DFT results

Ga2AlN3 [Imm2] was studied in DFT-PBEsol, where its net magnetization equals 0.0 μB per atom.
Within DFT-r2SCAN, rocksalt WN is found to have a net magnetization of 0.0 μB per atom.
PaPt8 [I4/mmm] was studied in DFT-r2SCAN, where its net magnetization equals 0.0 μB per atom.
Ba7Sr8VO4(O2)14 [P1] was studied in r2SCAN0 (remark: the magnetic order is undecided), where its net magnetization equals 0.0 μB per atom.
Ti3P-type Nb3Si was studied in DFT-r2SCAN, where its net magnetization equals 0.0 μB per atom.
Zr15GaSi16 [C2] was studied in DFT (LDA), where its net magnetization equals 0.0 μB per atom.
Within r2SCAN+rVV10, Ag16Hg7TiSn8Se32 [Cm] is found to have a net magnetization of 0.0 μB per atom.
Mg15CrS16 [I4/mmm] was studied in r2SCANh (remark: the magnetic order is undecided), where its net magnetization equals 0.1 μB per atom.
Within DFT-r2SCAN, Y5Si6 [Cmmm] is found to have a net magnetization of 0.0 μB per atom.
Within r2SCAN+rVV10, Sr(N3)2 [Fddd] is found to have a net magnetization of 0.0 μB per atom.
V4SiC2 [Cmcm] was studied in DFT-r2SCAN, where its net magnetization equals 0.0 μB per atom.
HgGaSbTe [R3m] was studied in HSE06+D3, where its net magnetization equals 0.0 μB per atom.